First-principles data

1. Sr2ScSbO6 [P21/c], (010) surface, 5.7 Å film: r2SCAN+rVV10 ionisation energy 5.22 eV
2. Ti3As [I-4], V substituting for Ti (next to 2 As and 10 Ti), 1 in 24: r2SCAN density of electronic states g(E) within roughly 0.4 eV on either side of the Fermi level 0.783 states/eV per atom